First-principles data

We ran optB88-vdW on CuInSiS4 (space group I-4) and found that its VRH shear modulus G is 20.07 GPa, its Young's modulus (Voigt–Reuss–Hill average) is 52.31 GPa, its C11 is 63.64 GPa, its C12 is 25.62 GPa and its C13 is 39.64 GPa. We ran MACE-MPA-0 (machine-learned potential) on Ba2SnOS3 (space group Immm) and found that its VRH shear modulus G is 22.48 GPa, its Young's modulus (Voigt–Reuss–Hill average) is 58.44 GPa, its Poisson's ratio (Hill) is 0.300, its longitudinal wave velocity of the polycrystalline aggregate is 4.041 km/s, its polycrystalline shear wave velocity is 2.160 km/s and its Debye temperature derived from elastic moduli is 246.0 K. When Pt3Ag2Cu (space group P-3m1) is calculated with EAM (force field), the VRH shear modulus G is 53.64 GPa, the Young's modulus (Voigt–Reuss–Hill average) is 146.6 GPa, the C11 is 327.6 GPa, the C12 is 181.7 GPa, the C13 is 128.1 GPa and the C33 is 201.1 GPa. We ran PET-OMAD-S (machine-learned potential) on Sc2SnN3 (space group Immm) and found that its VRH shear modulus G is 95.15 GPa, its Young's modulus (Voigt–Reuss–Hill average) is 239.2 GPa, its Poisson's ratio (Hill) is 0.257, its longitudinal wave velocity of the polycrystalline aggregate is 7.119 km/s, its polycrystalline shear wave velocity is 4.072 km/s and its Debye temperature derived from elastic moduli is 586.9 K. We ran SevenNet-l3i5 (machine-learned potential) on YSc3In4 (space group I4/mmm) and found that its VRH shear modulus G is 23.16 GPa, its Young's modulus (Voigt–Reuss–Hill average) is 62.11 GPa, its C11 is 98.03 GPa, its C12 is 36.34 GPa, its C13 is 56.21 GPa and its C33 is 93.77 GPa. When LaYV2O8 (space group I-4m2) is calculated with r²SCAN, the VRH shear modulus G is 42.29 GPa, the Young's modulus (Voigt–Reuss–Hill average) is 114.1 GPa, the ω_max(Γ) of the simulation cell is 908.0 cm^-1, the energy of mixing ΔE_mix (reference states: LaVO4 and YVO4, both in space group I41/amd) is 17.04 meV/atom, the Poisson's ratio (Hill) is 0.349 and the longitudinal wave velocity of the polycrystalline aggregate is 6.413 km/s. When BaCa2F6 (space group Immm) is calculated with PET-MAD-S 1.6 (machine-learned potential), the VRH shear modulus G is 30.44 GPa, the Young's modulus (Voigt–Reuss–Hill average) is 80.43 GPa, the Poisson's ratio (Hill) is 0.321, the longitudinal wave velocity of the polycrystalline aggregate is 5.407 km/s, the polycrystalline shear wave velocity is 2.777 km/s and the Debye temperature derived from elastic moduli is 371.4 K. We ran PET-OMat-S (machine-learned potential) on PdInSn (space group Ima2) and found that its VRH shear modulus G is 29.08 GPa, its Young's modulus (Voigt–Reuss–Hill average) is 77.05 GPa, its Poisson's ratio (Hill) is 0.325, its longitudinal wave velocity of the polycrystalline aggregate is 3.573 km/s, its polycrystalline shear wave velocity is 1.820 km/s and its Debye temperature derived from elastic moduli is 218.6 K. When La2PbTiO6 (space group R-3) is calculated with MACE-MPA-0 (machine-learned potential), the VRH shear modulus G is 39.16 GPa, the Young's modulus (Voigt–Reuss–Hill average) is 103.5 GPa, the C11 is 216.8 GPa, the C12 is 116.5 GPa, the C13 is 44.47 GPa and the C33 is 110.5 GPa. We ran PET-OMat-S (machine-learned potential) on Cs4Sr4P2BiAs (space group I4mm) and found that its VRH shear modulus G is 7.02 GPa, its Young's modulus (Voigt–Reuss–Hill average) is 18.33 GPa, its ω_max(Γ) of the simulation cell is 184.5 cm^-1, its energy of mixing ΔE_mix (reference states: Cs2Sr2PAs and Cs2Sr2PBi, both in space group P4mm) is 2.187 meV/atom, its Poisson's ratio (Hill) is 0.306 and its longitudinal wave velocity of the polycrystalline aggregate is 2.533 km/s. We ran MACE-MPA-0 (machine-learned potential) on Cs3BS3 (space group P63/m) and found that its VRH shear modulus G is 3.10 GPa, its Young's modulus (Voigt–Reuss–Hill average) is 7.80 GPa, its C11 is 8.27 GPa, its C12 is 3.40 GPa, its C13 is 3.08 GPa and its C33 is 13.30 GPa. When SnSi4C5 (space group I-4m2) is calculated with GGA-PBEsol, the VRH shear modulus G is 154.4 GPa, the Young's modulus (Voigt–Reuss–Hill average) is 369.1 GPa, the C11 is 446.7 GPa, the C12 is 30.78 GPa and the C13 is 130.4 GPa.